Computed values

## amorphous SiO₂ with 4.1 OH groups per square nanometer, reaction O-H* + SiMe3(NEt2) → O-SiMe2(NEt2)* + CH4 (first ligand exchange), cell cross-section 1.45 nm² parallel to the surface
ωB97M-V//r²SCAN+rVV10 with a CCSD(T) cluster correction results
remark: r2SCAN+rVV10 missed its lab check on barriers; one patch of a glass that a learned potential made
activation energy from the adsorbed state: 1.75 eV
ETS relative to separated reactants: 0.69 eV
reverse barrier from the adsorbed products: 2.72 eV
ΔE‡_overall, largest rise from any state to a subsequent one, desorption step included: 1.75 eV

## Si(100)-(2×1), with one Cl on each dimer atom, etch step (*Si)2(*SiCl)SiCl + HCl(g) → (*Si)(*SiCl)SiCl2 + *SiH (HCl breaking the Si-Si back bond), 1.18 nm² cell
r²SCAN+rVV10 results
remark: this method missed its lab check on barriers
activation energy from the adsorbed state: 1.65 eV
transition state energy with respect to the separated reactants: 1.49 eV
activation energy of the reverse reaction: 1.36 eV
Ea,overall (largest rise from any state to a later one): 1.65 eV